Simulation summary

formula, symmetry, case, functional, remark, result
ScZrP2, "I41/amd, #141", -, PET-OMAD-S (machine-learned potential), without LO-TO splitting, maximum zone-center phonon frequency (no LO-TO splitting) 347 cm⁻¹
Sc2BiTe, "C2/m, #12", -, rev-vdW-DF2, -, cell volume per atom 26 A^3/atom
Sc2InC, R3m, -, PET-OMAD-S (machine-learned potential), -, lowest optical-branch frequency at the BZ center (negative for an imaginary mode) 71.98 cm⁻¹
Cs2TlCl3, "Immm, #71", -0.75% isotropic strain within the (001) plane, PET-OMAD-S+D3(BJ) (machine-learned potential), -, lowest optical-branch frequency at the BZ center (negative for an imaginary mode) -38.11 cm⁻¹